* the reaction cyclo[C(CH3)(SiCl2)CHCHCHCH]* → (MeCp)* + SiCl2* on Si-terminated HfSi(210) (axes b < c < a): rev-vdW-DF2 (remark: not checked against measurements) ΔE of reaction with adsorbates at infinite separation -0.61 eV
* reaction NiCpN* → Ni(Cp)* + N* on Al-terminated NiAl(100): RPBE//rev-vdW-DF2 (remark: this method puts whole depositions too far uphill) ΔE of reaction with adsorbates at infinite separation -1.53 eV
* the reaction SiCl2F* → SiCl2* + F* on Si/Ti-terminated Ti5Si3(0001): r2SCAN+rVV10//rev-vdW-DF2 (remark: not checked against measurements; run without spin, with rev-vdW-DF2's change with spin added; the program warned about an electronic state) ΔE of reaction with adsorbates at infinite separation -1.17 eV
* step in which adsorbed CH2CHCHCH2 and adsorbed O react to give adsorbed CH2CHCHCH and adsorbed OH on Rh(100): optB88-vdW//rev-vdW-DF2 (remark: not checked against measurements) ΔE of reaction with adsorbates at infinite separation 0.03 eV
* H/InN(0001), with the reaction site excluded from the H coverage, reaction C2H5* + H* → C2H6(g) (recombinative desorption) at two neighbouring top atoms (In-C2H5 and In-H), θ_H = 0.75 ML, cell area 1.30 nm²: r2SCAN+rVV10 (remark: not checked against measurements; its electronic state is in doubt) net reaction energy to the desorbed, separated products 0.54 eV, energy of reaction to the adsorbed products (desorption not included) 0.11 eV, desorption energy of the gaseous product 0.43 eV
* amorphous SiBCN with 8% H (modelled as Si28B24N54C8H10), reaction B-N + CH3OH → B-OCH3 + H-N of one molecule with one B-N bond, at one 1.44 Å bond picked as typical, with the attacked B bonded to 2 N and 1 C, and the leaving N to 2 B and 1 Si at angles of 117° and 121° to the bond: PBE0-D3(BJ) on r2SCAN+rVV10 geometries (remark: the same calculation in r2SCAN+rVV10 missed its lab check on reaction energies; the glass is a bond-switching model; this glass's gap and easiest reactions may be those of defects; the attacked bond doesn't fully break; counted from a lower form of the glass) ΔE_r with respect to the isolated gas molecule and the empty glass host (exothermic if < 0) 0.15 eV
* amorphous silicon nitride with excess silicon and 13 at.% incorporated H (SiN:H, simulated as Si52N56H16), reaction Si-H + NH3 → Si-NH2 + H2 of one molecule with one Si-H bond, at one Si–H bond of length 1.48 Å chosen for a low saddle-point energy, with nearest neighbours 1 H and 3 N for the attacked atom and 1 Si for the leaving atom: r2SCAN+rVV10 (remark: this method missed its lab check on reaction energies; the glass is a bond-switching model) reaction energy E_rxn (w.r.t. the isolated molecule and bare glass, by-product outgassed, negative if downhill) -0.65 eV
* amorphous Si4O5N2, reaction Si-O + HCl → Si-Cl + H-O of one molecule with one Si-O bond, at one 1.63 Å bond picked for a low transition state, with the attacked Si bonded to 3 O and 1 N, and the leaving O to 2 Si at an angle of 131° to the bond: PBE0-D3(BJ) on r2SCAN+rVV10 geometries (remark: the same calculation in r2SCAN+rVV10 missed its lab check on reaction energies; a learned potential made the glass; the attacked bond doesn't fully break) ΔE_r with respect to the isolated gas molecule and the empty glass host (exothermic if < 0) 0.37 eV
* reaction CH3OH* → CH3O* + H* on Ru(10-15) precovered with 1.2 DMPD per nm², 1.69 nm² cell, dmpd: 2,4-dimethylpentadienyl: optB88-vdW//rev-vdW-DF2 (remark: not checked against measurements) ΔE of reaction with adsorbates at infinite separation -0.79 eV
* surface reaction CHCNH* → CHCN* + H* over η2-CuAl(001) (Al/Cu termination, b < c < a setting): rev-vdW-DF2 (remark: not checked against measurements) ΔE of reaction with adsorbates at infinite separation -0.38 eV
* amorphous organosilica (SiCOH) with a quarter of its siloxane linkages replaced by Si-CH2-Si (represented by Si32C16O48H32), reaction Si-C + HBr → Si-Br + H-C of one molecule with one Si-C bond, one bond selected for low E_TS, r = 1.87 Å, θ(Si–C–X) = 108°/108°/120°, nearest neighbors of attacked Si: 2 O and 2 C, of leaving C: 2 H and 2 Si: r2SCAN on r2SCAN+rVV10 geometries (remark: the same calculation in r2SCAN+rVV10 missed its lab check on reaction energies; the glass is a bond-switching model) ΔE_r with respect to the isolated gas molecule and the empty glass host (exothermic if < 0) 0.42 eV
* otherwise clean (110)-oriented GaSb surface, reaction CH3* + H* → CH4(g) (recombinative desorption) at two bonded surface atoms (Ga-CH3 and Sb-H), surface supercell of 1.58 nm²: RPBE//r2SCAN+rVV10 (remark: not checked against measurements) net reaction energy to the desorbed, separated products -0.85 eV, energy of reaction to the adsorbed products (desorption not included) -0.72 eV, desorption energy of the gaseous product -0.13 eV
* the reaction H2* → 2 H* on Si-terminated NiSi2(111) precovered with 7.8 Cl per nm², 1.15 nm² cell: r2SCAN+rVV10//rev-vdW-DF2 (remark: not checked against measurements) ΔE of reaction with adsorbates at infinite separation 0.22 eV
* bond scission of adsorbed CH2NCH2 that gives CH2NCH* and H* on platinum (111): r2SCAN+rVV10//rev-vdW-DF2 (remark: not checked against measurements) ΔE of reaction with adsorbates at infinite separation -0.14 eV
* unpassivated clean GaN(10-10) surface, reaction H2O(g) → OH* + H* (dissociative adsorption; OH goes to the Ga atom and H to the N atom) at two top atoms that face each other across a trough (bare Ga and bare N), surface supercell of 1.32 nm²: rev-vdW-DF2//r2SCAN+rVV10 (remark: not checked against measurements) reaction energy with the separated reactants as the zero of energy, to the product -1.93 eV
* CaMgSi2O6 in the amorphous state, reaction Mg-O + HF → Mg-F + H-O of one molecule with one Mg-O bond, mean value for 3 representative bonds: r2SCAN on r2SCAN+rVV10 geometries (remark: the same calculation in r2SCAN+rVV10 missed its lab check on reaction energies; a learned potential made the glass; the search is unsure in glasses with a metal; many such bonds gave no path; at some sites the attacked bond doesn't fully break) ΔE_r with respect to the isolated gas molecule and the empty glass host (exothermic if < 0) -0.42 eV
* reaction Co(CH3CH(CH3)NCHCNCH(CH3)CH3)* → Co* + CH3CH(CH3)NCHCNCH(CH3)CH3* on Co/Si-terminated CoSi(100) precovered with 12.8 Si per nm², A = 1.56 nm²: optB88-vdW//rev-vdW-DF2 (remark: this method puts whole depositions too far uphill; the surface itself rearranges; the layer rearranges into a higher form than its reference, and a lower one may exist) ΔE of reaction with adsorbates at infinite separation -0.06 eV
* Si(100)-2×1 with the dangling bond of every dimer atom saturated by one F, etch step (*Si)2(*SiF)SnF + F2(g) → (*Si)2SnF2 + *SiF2 (F2 breaking the Sn-Si dimer bond; Sn in place of the reacting Si atom), in-plane cell area of 1.18 nm²: RPBE//r2SCAN+rVV10 (remark: not checked against measurements) product energy minus the sum of the isolated reactant energies -6.46 eV
* elementary step MoNBr* + H* → MoN* + HBr* on β-Mo2N(001) with mixed Mo/N termination: RPBE//rev-vdW-DF2 (remark: this method puts whole depositions too far uphill) ΔE of reaction with adsorbates at infinite separation 2.67 eV
* fluorinated β-Ga2O3(010), with 11.6 F per nm², ligand transfer F* + SiCl4 → Cl* + SiFCl3, which hands Cl to a top Ga atom (originally bonded to 3 F and 2 O), 1.37 nm² cell: r2SCAN+rVV10 (remark: not checked against measurements; the ligand ends on another atom; the surface is metastable, as it has a lower form) energy of the separated products relative to the most strongly bound state found 0.78 eV
* a-Si3N4 (4.3 F nm⁻², 4.3 NH nm⁻²), etch step (*N)3SiF + Cl(g) → (*N)2SiClF + *N• (Cl• breaking the Si-N back bond, from the Si side), Si centre, initial bonds to F/N/N/N of 1.58/1.73/1.77/1.80 Å, 1.80 Å bond ruptured, surface supercell of 1.16 nm²: HSE06-D3(BJ)//r2SCAN+rVV10 (remark: not checked against measurements; its edge-sharing tetrahedra may be unusually reactive; one patch of a glass that a learned potential made; one site of one small amorphous model; the surface is metastable, as it has a lower form; without the halogen atom's spin-orbit coupling) product energy minus the sum of the isolated reactant energies -1.22 eV
* the reaction CH3C* → CH2C* + H* on Hf/N-terminated HfN(100): r2SCAN+rVV10//rev-vdW-DF2 (remark: not checked against measurements) ΔE of reaction with adsorbates at infinite separation -0.37 eV
* amorphous Hf2Si2O5N2, reaction Si-O + HBr → Si-Br + H-O of one molecule with one Si-O bond, lowest found in a search over such bonds: r2SCAN+rVV10 (remark: this method missed its lab check on reaction energies; a learned potential made the glass; the search is unsure in glasses with a metal; the attacked bond doesn't fully break) ΔE_r with respect to the isolated gas molecule and the empty glass host (exothermic if < 0) -0.01 eV
* hydroxylated monoclinic ZrO2(-111), with 4.5 bridging OH per nm², reaction O-H* + Si2Cl6 → O-Si(SiCl3)Cl2* + HCl (first ligand exchange; SiCl3 = trichlorosilyl), 1.33 nm² cell: HSE06-D3(BJ)//r2SCAN+rVV10 (remark: not checked against measurements) overall reaction energy ΔE (isolated reactants → isolated products) -1.84 eV, energy of the separated products relative to the separated reactants for the best site identified -1.93 eV
* reaction CO2* → CO* + O* on Si-terminated Mo3Si(110) precovered with 3.0 CO per nm², A = 1.35 nm²: r2SCAN+rVV10//rev-vdW-DF2 (remark: not checked against measurements) ΔE of reaction with adsorbates at infinite separation -1.05 eV
* SiH3N(CH3)2* → N(CH3)2* + SiH3* on the Mo/Si-terminated tetragonal MoSi2(110) surface: r2SCAN+rVV10//rev-vdW-DF2 (remark: not checked against measurements) ΔE of reaction with adsorbates at infinite separation 0.37 eV
* the reaction MoO2(acac)2* → MoO(acac)2* + O* on Mo(111), acac: acetylacetonate: RPBE//rev-vdW-DF2 (remark: this method puts whole depositions too far uphill) ΔE of reaction with adsorbates at infinite separation -0.48 eV
* Ge(001)-(2×1) with no spectator adsorbates around the reaction site, reaction GaCH3* → Ga* + CH3* (decomposition of an adsorbed fragment; the group's CH3 moves to a surface Ge atom that is three or more bonds from its site) bridging neighbouring atoms of two dimers in one row (Ge and Ge), surface supercell of 2.56 nm²: r2SCAN+rVV10 (remark: not checked against measurements) E_rxn -0.30 eV, reaction energy for forming the product at the most favorable site found -0.77 eV
* H atom transfer from adsorbed CH2CHCH to the Si-terminated Mo5Si3(110) surface, leaving CHCHCH*: optB88-vdW//rev-vdW-DF2 (remark: not checked against measurements) ΔE of reaction with adsorbates at infinite separation -0.16 eV
* Si0.5Ge0.5(100)-(2×1), with one H on each dimer atom, etch step F2(g) → 2 F (together on its neighbour Si), with the surface's Ge-Si and Si-H parted, and Ge-H formed (the first reaction of F2 near the Ge-Si dimer bond of (*Si)2(*SiH)GeH), at a site where one Ge atom starts bonded to H at 1.54, Si at 2.40, Si at 2.41, Si at 2.44 Å, 1.22 nm² cell: r2SCAN+rVV10 (remark: not checked against measurements; one random arrangement of the alloy; other bonds change too) reaction energy with the separated reactants as the zero of energy -7.53 eV
* the reaction SiFI3* → SiI3* + F* on Si/Ti-terminated C54-TiSi2(131) (axes a < b < c): rev-vdW-DF2 (remark: not checked against measurements; an adsorbate has partly split; close to its periodic image, so may depend on the cell's size) ΔE of reaction with adsorbates at infinite separation -1.06 eV
* MgSiO3 in the amorphous state, reaction Mg-O + HCl → Mg-Cl + H-O of one molecule with one Mg-O bond, at one representative 1.92 Å Mg–O bond, attacked Mg coordinated by 6 O, leaving O by 1 Si and 2 Mg at 127° and 128° to that bond: rev-vdW-DF2 on r2SCAN+rVV10 geometries (remark: the same calculation in r2SCAN+rVV10 missed its lab check on reaction energies; a learned potential made the glass; other bonds change too; the search is unsure in glasses with a metal; the molecule falls apart with no barrier; includes a lasting rearrangement of the glass) ΔE_r with respect to the isolated gas molecule and the empty glass host (exothermic if < 0) 0.26 eV